Calculated properties

H segregated to the coincidence interface between Rh(111) and N-terminated wurtzite AlN(0001̄), 1 solute per 0.75 nm², 4:3 surface unit cell match, twist angle 30°, AlN strain -0.1% and -0.1% by RPBE (remark: the same calculation in r2SCAN missed its lab check; an idealized interface, with no sites tried inside the AlN; includes a transfer of charge that parted faces wouldn't have) → free-surface minus interface segregation energy per solute atom (Rice-Wang, negative = embrittling), with the solute on the AlN fracture surface -2.58 eV
YPt2Si (Pnma), r2SCAN structure, axes c < b < a by HSE06 + Boltzmann transport with a constant relaxation time (remark: the same calculation in r2SCAN missed its lab check on Hall coefficients for a constant mean free path) → ordinary R_H at 295 K (H ∥ a, low-field limit, negative if electron-like) -6.38 ×10⁻¹⁰ m³/C, ordinary Hall effect (OHE) coefficient in a weak b-axis magnetic field at 295 K (negative for electrons) -4.38 ×10⁻¹⁰ m³/C, initial slope dρ_H/dB of the ordinary Hall resistivity at 295 K for B ∥ c (negative if electron-like) -5.33 ×10⁻¹⁰ m³/C, ordinary Hall coefficient R_0 in the weak-field limit at 295 K, averaged over directions (negative for electron-like carriers) -5.37 ×10⁻¹⁰ m³/C
gas-phase dissociative ionization e⁻ + InHMeCl → InHCl⁺ + CH3 + 2 e⁻ by B2GP-PLYP-D3(BJ)//ωB97X-D3(BJ) (remark: not checked against measurements) → thermodynamic energy threshold E_thr at 0 K 10.01 eV
2H-aluminum nitride, Nᵢ, q = +3 by r2SCAN (remark: such values missed their lab check, which had only other elements) → initial-state Al 2p core-level shift ΔE_B with respect to the perfect crystal for the atom at 2.3 Å from the defect centre 1.84 eV, mean initial-state Al 2p binding energy shift of 2 atoms at 2.4 Å from the defect centre, relative to the pristine crystal 2.19 eV, mean initial-state Al 2p binding energy shift of 2 atoms at 3.0 Å from the defect centre, relative to the pristine crystal 1.26 eV, initial-state Al 2p core-level shift ΔE_B with respect to the perfect crystal for the atom at 3.1 Å from the defect centre 1.88 eV, initial-state Al 2p core-level shift ΔE_B with respect to the perfect crystal for the atom at 3.2 Å from the defect centre 1.33 eV
hafnium oxide (HfO₂) (Pca2₁), Cu interstitial migration, path: the lowest for long-range travel along one line, charge +2 by r2SCAN (remark: the supercell may bias an open shell's anisotropy; not checked against measurements) → strain derivative of the migration barrier for biaxial strain in the (001) plane (tensile positive) -36 meV/%, change in migration barrier per unit tensile strain, uniaxial stress along [100] -18 meV/%
electron-impact cracking of AlBr₂I gas to AlBr₂⁺ + I + 2e⁻ by B2GP-PLYP-D3(BJ)//ωB97X-D3(BJ) (remark: not checked against measurements) → thermodynamic energy threshold E_thr at 0 K 10.91 eV
Y3PbC (Pm-3m), r2SCAN structure by r2SCAN → Sharvin conductance per unit area through the (001) plane 0.357 ×10¹⁵ S/m², Sharvin conductance per unit area through the (110) plane 0.337 ×10¹⁵ S/m², Sharvin conductance per unit area through the (111) plane 0.335 ×10¹⁵ S/m²
the reaction HCOOH* → COOH* + H* on Ru(0001) precovered with 1.9 (EtCp) per nm², 1.59 nm² cell by r2SCAN+rVV10//rev-vdW-DF2 (remark: not checked against measurements) → reaction energy at infinite separation of the adsorbed species -0.96 eV
an adatom of S on free-standing monolayer 2H-MoS2 by HSE06 (remark: depends on the cell's size; such values missed their lab check) → E(0/+1) - E_VBM -0.25 eV, E_CBM - E(0/+1) 2.47 eV, vacuum-aligned ε(+1/0) -6.62 eV
a-InGaZnO (In:Ga:Zn = 1:1:4), O atom (bonded to 3 In and 1 Zn; 3.76 Å from the defect) at interstitial H (charge -1; as a hydroxyl; nearest metals In at 2.4 Å, Zn at 2.5 Å, In at 2.6 Å, Zn at 2.6 Å and Ga at 3.5 Å) by HSE06 on r2SCAN geometries (remark: such values missed their lab check; a learned potential made the glass; it may ionize in a larger cell; metals trap two of the electrons, and in HSE06 such forms are almost never as stable as charge +1) → ¹⁷O QCC (C_Q) -2.66 MHz
Mo (Im-3m), free-standing 0.22 nm thick (110) film, 1 atomic layer, 300 K, current along [001] by RPBE on rescaled r2SCAN geometries (remark: not checked against measurements; the relaxation wasn't fully converged; functionals differ widely on its moments) → ballistic electrical conductance per unit width with a rigid -0.2 eV shift of the Fermi level 10.1 G₀/nm, ballistic electrical conductance per unit width with a rigid -0.1 eV shift of the Fermi level 10.7 G₀/nm, ballistic electrical conductance per unit width with a rigid +0.1 eV shift of the Fermi level 11.0 G₀/nm, ballistic electrical conductance per unit width with a rigid +0.2 eV shift of the Fermi level 10.9 G₀/nm
gas-phase dissociative ionization e⁻ + SnMe(vinyl) → SnMe + C2H3⁺ + 2 e⁻ by r2SCAN-D4//ωB97X-D3(BJ) (remark: not checked against measurements) → thermodynamic energy threshold E_thr at 0 K 11.33 eV
bare W(110), tetrakis(ethylmethylamido)hafnium adsorbed on a full inhibitor layer of acetic acid (bound by AcOH → C2H3O2* + ½ H2; 7.4 per nm²), less one molecule per cell,, 1.48 nm² cell by optB88-vdW//r2SCAN+rVV10 (remark: not checked against measurements) → adsorption energy of the intact molecule, negative when bound -0.78 eV
α-cristobalite SiO₂(101) slab with single (Q3) silanols at a coverage of 4.9 nm⁻², N atom (in a molecule with no bond to the surface; bonded to 2 C and Sn) of intact adsorbed Sn(NMe2)4, adsorbate coverage of 0.61 per nm² by PBEsol ΔSCF on r2SCAN+rVV10 geometries (remark: not checked against measurements) → N 1s core-level shift (CLS) referenced to N with 2 C and one Sn as bonded neighbors in the isolated Sn(NMe2)4 molecule 0.85 eV
clean Si(001)-(2×1) surface, reaction SiH4(g) → SiH3* + H* (dissociative adsorption; SiH3 goes to the P atom and H to the Si atom) at the two atoms of one dimer (bare Si and bare P), slab model with a 2.36 nm² lateral cell by rev-vdW-DF2//r2SCAN+rVV10 (remark: not checked against measurements) → adsorption energy prior to reaction, negative for binding -0.14 eV, reaction energy ΔE, separated reactants → product -1.48 eV
a-InGaZnO (In:Ga:Zn = 10:1:1), O atom (bonded to 4 In at 2.09 to 2.29 Å), quenched sample no. 2, free of defects by HSE06 on r2SCAN geometries (remark: such values missed their lab check; a learned potential made the glass) → ¹⁷O QCC (C_Q) -3.12 MHz